First-principles data

PBEsol + non-self-consistent spin-orbit coupling on rescaled r2SCAN geometries gives a free-standing 0.6 nm diameter [2-1-10] nanowire of Al3Ir in P63/mmc (8 atoms per repeat, as Al6Ir2, 300 K, current along the wire) (remark: not checked against measurements) a ballistic conductance at E − E_F = -0.2 eV of 2.79 G₀, a ballistic conductance at E − E_F = -0.1 eV of 2.99 G₀, a ballistic conductance at E − E_F = +0.1 eV of 2.95 G₀ and a ballistic conductance at E − E_F = +0.2 eV of 2.63 G₀.
r2SCAN on rescaled PBEsol geometries gives a freestanding NW (wire axis ∥ [2-1-10], D = 1.52 nm) of cobalt (Co) in P63/mmc, hexagonal (periodic cell of 43 atoms, current parallel to the wire, at 300 K) (remark: not checked against measurements; a lower magnetic state may have been missed) a G_ball of 27.2 G₀, an area-normalized ballistic conductance of 1.14 ×10¹⁵ S/m², a ballistic G/A as a fraction of the bulk value of 1.08, a relative conductivity σ/σ_bulk (constant-τ approximation, same τ for both) of 1.09 and a majority-spin fraction of the ballistic conductance of 53 %.
RPBE on rescaled r2SCAN geometries predicts that a freestanding NW (wire axis ∥ [10-10], D = 1.05 nm) of rhenium (Re) in P63/mmc, hexagonal (periodic cell of 28 atoms, current parallel to the wire, at 300 K) (remark: not checked against measurements; functionals differ widely on its moments) has a ballistic conductance at E − E_F = -0.2 eV of 5.29 G₀, a ballistic conductance at E − E_F = -0.1 eV of 5.81 G₀, a ballistic conductance at E − E_F = +0.1 eV of 8.15 G₀ and a ballistic conductance at E − E_F = +0.2 eV of 6.06 G₀.
PBEsol + non-self-consistent spin-orbit coupling on rescaled r2SCAN geometries predicts that a freestanding NW (wire axis ∥ [001], D = 0.63 nm) of diplatinum silicide (Pt2Si) in I4/mmm, tetragonal (wire stoichiometry Pt8Si4, 12 atoms in the 1D unit cell, temperature 300 K, axial current flow) (remark: not checked against measurements) has a ballistic conductance at E − E_F = -0.2 eV of 1.63 G₀, a ballistic conductance at E − E_F = -0.1 eV of 2.18 G₀, a ballistic conductance at E − E_F = +0.1 eV of 2.38 G₀ and a ballistic conductance at E − E_F = +0.2 eV of 2.73 G₀.
PBEsol on rescaled r2SCAN geometries predicts that a freestanding NW (wire axis ∥ [100], D = 0.57 nm) of ditungsten nitride (W2N) in I41/amd, tetragonal (wire stoichiometry W6N3, 9 atoms in the 1D unit cell, temperature 300 K, axial current flow) (remark: not checked against measurements; partly reconstructed from the ideal cut) has a G_ball of 1.01 G₀, an area-normalized ballistic conductance of 0.313 ×10¹⁵ S/m², a ballistic G/A as a fraction of the bulk value of 0.341, a relative conductivity σ/σ_bulk (constant-τ approximation, same τ for both) of 0.150 and a majority-spin fraction of the ballistic conductance of 51 %.
DFT-r2SCAN predicts that a freestanding NW (wire axis ∥ [100], D = 1.02 nm) of hafnium mononitride (HfN) in Fm-3m, cubic (wire stoichiometry Hf16N16, 32 atoms in the 1D unit cell, temperature 300 K, axial current flow) (remark: not checked against measurements) has a G_ball of 8.57 G₀, an area-normalized ballistic conductance of 0.817 ×10¹⁵ S/m², a ballistic G/A as a fraction of the bulk value of 0.763 and a relative conductivity σ/σ_bulk (constant-τ approximation, same τ for both) of 0.539.
RPBE on rescaled r2SCAN geometries gives a free-standing 1.02 nm diameter [10-10] nanowire of Ti in P63/mmc (24 atoms per repeat, 300 K, current along the wire) (remark: not checked against measurements) a ballistic conductance at E − E_F = -0.2 eV of 4.84 G₀, a ballistic conductance at E − E_F = -0.1 eV of 4.59 G₀, a ballistic conductance at E − E_F = +0.1 eV of 3.72 G₀ and a ballistic conductance at E − E_F = +0.2 eV of 3.54 G₀.
RPBE on rescaled r2SCAN geometries gives a freestanding NW (wire axis ∥ [110], D = 1.94 nm) of cobalt disilicide (CoSi2) in Fm-3m, cubic (wire stoichiometry Co30Si59, 89 atoms in the 1D unit cell, temperature 300 K, axial current flow) (remark: not checked against measurements) a G_ball of 23.1 G₀, an area-normalized ballistic conductance of 0.588 ×10¹⁵ S/m², a ballistic G/A as a fraction of the bulk value of 0.750 and a relative conductivity σ/σ_bulk (constant-τ approximation, same τ for both) of 0.364.
DFT-r2SCAN gives a freestanding NW (wire axis ∥ [110], D = 1.07 nm) of zirconium mononitride (ZrN) in Fm-3m, cubic (wire stoichiometry Zr12N12, 24 atoms in the 1D unit cell, temperature 300 K, axial current flow) (remark: not checked against measurements; magnetic here, unlike the bulk, perhaps spuriously) a ballistic conductance at E − E_F = -0.2 eV of 4.03 G₀, a ballistic conductance at E − E_F = -0.1 eV of 4.84 G₀, a ballistic conductance at E − E_F = +0.1 eV of 5.11 G₀ and a ballistic conductance at E − E_F = +0.2 eV of 4.82 G₀.
RPBE on rescaled r2SCAN geometries gives a freestanding NW (wire axis ∥ [110], D = 1.46 nm) of platinum dialuminide (PtAl2) in Fm-3m, cubic (wire stoichiometry Al27Pt14, 41 atoms in the 1D unit cell, temperature 300 K, axial current flow) (remark: not checked against measurements) a G_ball of 9.28 G₀, an area-normalized ballistic conductance of 0.417 ×10¹⁵ S/m², a ballistic G/A as a fraction of the bulk value of 0.481 and a relative conductivity σ/σ_bulk (constant-τ approximation, same τ for both) of 0.307.
RPBE on rescaled r2SCAN geometries gives a freestanding NW (wire axis ∥ [100], D = 0.61 nm) of Ru2Si in Pnma, orthorhombic (wire stoichiometry Ru8Si4, 12 atoms in the 1D unit cell, temperature 300 K, axial current flow) (remark: not checked against measurements; functionals differ widely on its moments; very sensitive to the Fermi level) a ballistic conductance at E − E_F = -0.2 eV of 2.31 G₀, a ballistic conductance at E − E_F = -0.1 eV of 2.78 G₀, a ballistic conductance at E − E_F = +0.1 eV of 1.17 G₀ and a ballistic conductance at E − E_F = +0.2 eV of 1.37 G₀.
PBEsol on rescaled r2SCAN geometries predicts that a freestanding NW (wire axis ∥ [100], D = 2.05 nm) of niobium metal (Nb) in Im-3m, cubic (periodic cell of 60 atoms, current parallel to the wire, at 300 K) (remark: not checked against measurements; the k-mesh may miscount a channel) has a ballistic conductance at E − E_F = -0.2 eV of 60.3 G₀, a ballistic conductance at E − E_F = -0.1 eV of 56.0 G₀, a ballistic conductance at E − E_F = +0.1 eV of 48.9 G₀ and a ballistic conductance at E − E_F = +0.2 eV of 49.5 G₀.
PBEsol on rescaled r2SCAN geometries predicts that a freestanding NW (wire axis ∥ [100], D = 0.58 nm) of hafnium disilicide (HfSi2) in Cmcm, orthorhombic (wire stoichiometry Hf2Si4, 6 atoms in the 1D unit cell, temperature 300 K, axial current flow) (remark: not checked against measurements) has a ballistic conductance at E − E_F = -0.2 eV of 4.69 G₀, a ballistic conductance at E − E_F = -0.1 eV of 3.85 G₀, a ballistic conductance at E − E_F = +0.1 eV of 2.82 G₀ and a ballistic conductance at E − E_F = +0.2 eV of 2.17 G₀.
DFT-r2SCAN gives a freestanding NW (wire axis ∥ [110], D = 1.36 nm) of zirconium trialuminide (Al3Zr) in I4/mmm, tetragonal (Strukturbericht D0₂₃, 48 atoms per translational repeat, stoichiometry Al36Zr12, at 300 K, longitudinal current) (remark: not checked against measurements; magnetic here, unlike the bulk, perhaps spuriously; functionals differ widely on its moments; its moments gain little, and may vanish with more k-points) a ballistic conductance at E − E_F = -0.2 eV of 5.06 G₀, a ballistic conductance at E − E_F = -0.1 eV of 4.23 G₀, a ballistic conductance at E − E_F = +0.1 eV of 5.59 G₀ and a ballistic conductance at E − E_F = +0.2 eV of 5.05 G₀.
PBEsol + non-self-consistent spin-orbit coupling on rescaled r2SCAN geometries gives a freestanding NW (wire axis ∥ [110], D = 0.64 nm) of Mo3Al in Pm-3n, cubic (wire stoichiometry Al4Mo11, 15 atoms in the 1D unit cell, temperature 300 K, axial current flow) (remark: not checked against measurements) a G_ball of 2.39 G₀, an area-normalized ballistic conductance of 0.576 ×10¹⁵ S/m², a ballistic G/A as a fraction of the bulk value of 1.20 and a relative conductivity σ/σ_bulk (constant-τ approximation, same τ for both) of 0.626.
RPBE on rescaled r2SCAN geometries gives a freestanding NW (wire axis ∥ [10-10], D = 0.82 nm) of niobium disilicide (NbSi2) in P6222, hexagonal (wire stoichiometry Nb10Si20, 30 atoms in the 1D unit cell, temperature 300 K, axial current flow) (remark: not checked against measurements; its moments gain little, and may vanish with more k-points) a G_ball of 3.56 G₀, an area-normalized ballistic conductance of 0.514 ×10¹⁵ S/m², a ballistic G/A as a fraction of the bulk value of 1.50, a relative conductivity σ/σ_bulk (constant-τ approximation, same τ for both) of 1.58 and a majority-spin fraction of the ballistic conductance of 52 %.
PBEsol on rescaled r2SCAN geometries predicts that a freestanding NW (wire axis ∥ [100], D = 0.79 nm) of rhodium silicide (RhSi) in Pnma, orthorhombic (wire stoichiometry Rh10Si10, 20 atoms in the 1D unit cell, temperature 300 K, axial current flow) (remark: not checked against measurements; partly reconstructed from the ideal cut) has a ballistic conductance at E − E_F = -0.2 eV of 1.75 G₀, a ballistic conductance at E − E_F = -0.1 eV of 2.12 G₀, a ballistic conductance at E − E_F = +0.1 eV of 1.56 G₀ and a ballistic conductance at E − E_F = +0.2 eV of 2.10 G₀.
DFT-r2SCAN gives a free-standing 0.42 nm diameter [0001] nanowire of Ni2Al3 in P-3m1 (5 atoms per repeat, as Al3Ni2, 300 K, current along the wire) (remark: not checked against measurements; magnetic here, unlike the bulk, perhaps spuriously; another spin state competes) a ballistic conductance at E − E_F = -0.2 eV of 1.94 G₀, a ballistic conductance at E − E_F = -0.1 eV of 2.11 G₀, a ballistic conductance at E − E_F = +0.1 eV of 2.69 G₀ and a ballistic conductance at E − E_F = +0.2 eV of 2.86 G₀.
RPBE on rescaled r2SCAN geometries gives a free-standing 0.64 nm diameter [10-10] nanowire of Pd2Al3 in P-3m1 (15 atoms per repeat, as Al9Pd6, 300 K, current along the wire) (remark: not checked against measurements; partly reconstructed from the ideal cut) a ballistic conductance at E − E_F = -0.2 eV of 3.33 G₀, a ballistic conductance at E − E_F = -0.1 eV of 3.89 G₀, a ballistic conductance at E − E_F = +0.1 eV of 3.49 G₀ and a ballistic conductance at E − E_F = +0.2 eV of 1.55 G₀.
DFT-r2SCAN gives a freestanding NW (wire axis ∥ [010], D = 0.6 nm) of Cu3Al in Pmmn, orthorhombic (12-atom periodic unit of composition Al3Cu9, a shorter than b, T = 300 K, axial transport) (remark: not checked against measurements; partly reconstructed from the ideal cut) a ballistic conductance at E − E_F = -0.2 eV of 3.50 G₀, a ballistic conductance at E − E_F = -0.1 eV of 4.30 G₀, a ballistic conductance at E − E_F = +0.1 eV of 4.04 G₀ and a ballistic conductance at E − E_F = +0.2 eV of 4.62 G₀.
PBEsol on rescaled r2SCAN geometries predicts that a freestanding NW (wire axis ∥ [100], D = 0.78 nm) of cobalt monosilicide (CoSi) in P213, cubic (wire stoichiometry Co10Si10, 20 atoms in the 1D unit cell, temperature 300 K, axial current flow) (remark: not checked against measurements; functionals differ widely on its moments; very sensitive to the Fermi level) has a ballistic conductance at E − E_F = -0.2 eV of 2.91 G₀, a ballistic conductance at E − E_F = -0.1 eV of 2.04 G₀ and a ballistic conductance at E − E_F = +0.2 eV of 2.99 G₀.
PBEsol on rescaled r2SCAN geometries predicts that a freestanding NW (wire axis ∥ [0001], D = 0.62 nm) of Pt2Al3 in P-3m1, trigonal (wire stoichiometry Al6Pt4, 10 atoms in the 1D unit cell, temperature 300 K, axial current flow) (remark: not checked against measurements) has a ballistic conductance at E − E_F = -0.2 eV of 2.40 G₀, a ballistic conductance at E − E_F = -0.1 eV of 1.38 G₀, a ballistic conductance at E − E_F = +0.1 eV of 0.590 G₀ and a ballistic conductance at E − E_F = +0.2 eV of 1.12 G₀.
RPBE on rescaled r2SCAN geometries predicts that a freestanding NW (wire axis ∥ [110], D = 2.05 nm) of gold (Au) in Fm-3m, cubic (periodic cell of 55 atoms, current parallel to the wire, at 300 K) (remark: not checked against measurements) has a ballistic conductance at E − E_F = -0.2 eV of 37.4 G₀, a ballistic conductance at E − E_F = -0.1 eV of 37.0 G₀, a ballistic conductance at E − E_F = +0.1 eV of 37.5 G₀ and a ballistic conductance at E − E_F = +0.2 eV of 38.4 G₀.
PBEsol + non-self-consistent spin-orbit coupling on rescaled r2SCAN geometries predicts that a freestanding NW (wire axis ∥ [0001], D = 0.46 nm) of ditantalum nitride (Ta2N) in P-3m1, trigonal (wire stoichiometry Ta4N2, 6 atoms in the 1D unit cell, temperature 300 K, axial current flow) (remark: not checked against measurements; run without spin, though it may be magnetic) has a G_ball of 2.10 G₀, an area-normalized ballistic conductance of 1.00 ×10¹⁵ S/m², a ballistic G/A as a fraction of the bulk value of 1.17 and a relative conductivity σ/σ_bulk (constant-τ approximation, same τ for both) of 0.384.
PBEsol on rescaled r2SCAN geometries gives a free-standing 1.07 nm diameter [001] nanowire of IrSi in Pnma (40 atoms per repeat, as Ir20Si20, 300 K, current along the wire) (remark: not checked against measurements) a G_ball of 3.43 G₀, an area-normalized ballistic conductance of 0.296 ×10¹⁵ S/m², a ballistic G/A as a fraction of the bulk value of 0.897 and a relative conductivity σ/σ_bulk (constant-τ approximation, same τ for both) of 0.515.
PBEsol + non-self-consistent spin-orbit coupling on rescaled r2SCAN geometries predicts that a free-standing 0.99 nm diameter [010] nanowire of PdSi in Pnma (18 atoms per repeat, as Pd9Si9, 300 K, current along the wire) (remark: not checked against measurements) has a G_ball of 4.52 G₀, an area-normalized ballistic conductance of 0.459 ×10¹⁵ S/m², a ballistic G/A as a fraction of the bulk value of 0.933 and a relative conductivity σ/σ_bulk (constant-τ approximation, same τ for both) of 0.601.
RPBE on rescaled r2SCAN geometries gives a freestanding NW (wire axis ∥ [110], D = 1.58 nm) of niobium phosphide (NbP) in I41md, tetragonal (wire stoichiometry Nb29P29, 58 atoms in the 1D unit cell, temperature 300 K, axial current flow) (remark: not checked against measurements; partly reconstructed from the ideal cut; functionals differ widely on its moments) a ballistic conductance at E − E_F = -0.2 eV of 4.78 G₀, a ballistic conductance at E − E_F = -0.1 eV of 5.30 G₀, a ballistic conductance at E − E_F = +0.1 eV of 4.36 G₀ and a ballistic conductance at E − E_F = +0.2 eV of 4.33 G₀.
PBEsol + non-self-consistent spin-orbit coupling on rescaled r2SCAN geometries predicts that a freestanding NW (wire axis ∥ [001], D = 0.98 nm) of ditantalum silicide (Ta2Si) in I4/mcm, tetragonal (wire stoichiometry Ta16Si8, 24 atoms in the 1D unit cell, temperature 300 K, axial current flow) (remark: not checked against measurements; partly reconstructed from the ideal cut; functionals differ widely on its moments; run without spin, though it may be magnetic) has a G_ball of 2.94 G₀, an area-normalized ballistic conductance of 0.302 ×10¹⁵ S/m², a ballistic G/A as a fraction of the bulk value of 0.930 and a relative conductivity σ/σ_bulk (constant-τ approximation, same τ for both) of 0.252.
PBEsol on rescaled r2SCAN geometries gives a freestanding NW (wire axis ∥ [100], D = 2.04 nm) of iridium (Ir) in Fm-3m, cubic (periodic cell of 88 atoms, current parallel to the wire, at 300 K) (remark: not checked against measurements) a G_ball of 37.9 G₀, an area-normalized ballistic conductance of 0.909 ×10¹⁵ S/m², a ballistic G/A as a fraction of the bulk value of 0.442 and a relative conductivity σ/σ_bulk (constant-τ approximation, same τ for both) of 0.168.